Computed values

## amorphous phase of InGaZnO4 (270 K/ps quench), In atom (bonded to 6 O at 2.14 to 2.30 Å), sample 7, generated by quenching, no defect introduced
r2SCAN with semicore states results
remark: such values missed their lab check, which had only other elements; a learned potential made the glass
¹¹⁵In quadrupole coupling C_Q (eQV_zz/h): -157 MHz

## calcium fluoride (CaF2) [No. 225], fluorine–hydrogen complex (F_i–H_i), lowest-energy configuration for each charge state
HSE06 results
remark: not checked against measurements
relaxation volume of the defect with charge +1, electron chemical potential at the VBM: 15.9 Å^3
V_rel (q = +1, E_F = CBM): 28.1 Å^3

## HfZrO4 [Pc], Al on Hf's site next to N on O's site, an ordered alloy, in its lowest form at each charge
r2SCAN results
remark: the pair may not be bound; not checked against measurements
lowest diagonal component of the elastic dipole tensor in its principal axes, for charge state -2 and a Fermi level at the valence band edge (positive if it swells the crystal): -4.2 eV
intermediate principal double-force moment of the defect (elastic dipole, positive = expansive), charge -2, Fermi level at the top of the valence band: -1.3 eV
largest principal value of the elastic dipole tensor in charge state -2 with the Fermi level at the VBM (positive for lattice expansion): 8.1 eV

## single Ag atom on Se-deficient freestanding monolayer GaSe, one Se atom removed from the top surface, relaxed adsorption geometry, approach from above
r2SCAN+rVV10 results
net atomic charge of Ag from Bader analysis: -0.21 e
Hirshfeld moment on Ag: 0.20 Bohr magnetons
total magnetization: 1 Bohr magnetons
d_min(Ag–Ga): 2.51 Å

## amorphous HfO2 with 6.7 OH groups/nm², C atom (bonded to 3 H and O; one of 4 alike) of intact adsorbed Hf(OMe)4, θ = 0.84 nm⁻²
r2SCAN ΔSCF on r2SCAN+rVV10 geometries results
remark: its lab check passed, but had no case like this; one small patch, and a learned potential made the glass
E_B(C 1s) (adsorbate-free surface E_vac = 0, calibrated to one experimental line): 290.65 eV

## H-adsorbed Al(111) (θ = 4.8 H/nm², initially adsorbate-free surface), removal of one surface atom as AlH(g), 0.83 nm² supercell
r2SCAN+rVV10 results
remark: not checked against measurements; a rebuilt layer, which a real surface needn't reach; an upper bound
removal energy at the easiest site found, with any ligands taken from the surface: 3.53 eV

## amorphous In-Ga-Zn oxide (In:Ga:Zn = 2:3:1), hydroxyl's H at interstitial H (charge +1)
HSE06 on r2SCAN geometries results
remark: such values missed their lab check, which had only other elements; a learned potential made the glass; some sites include a lasting rearrangement of the glass
²H C_Q magnitude (mean of 8 sites): 0.250 MHz
²H C_Q magnitude (min. of 8 sites): 0.193 MHz
largest ²H NMR quadrupolar coupling magnitude C_Q in a set of 8 sites: 0.280 MHz
standard deviation (1σ) of the magnitude of the ²H quadrupolar coupling constant C_Q over 8 sites: 0.029 MHz

## gas-phase dissociative ionization e⁻ + P(OEt)2 → P(OEt)⁺ + OEt + 2 e⁻
B2GP-PLYP-D3(BJ)//ωB97X-D3(BJ) results
remark: not checked against measurements; a structure keeps a stray imaginary mode
thermodynamic threshold energy at 0 K: 11.22 eV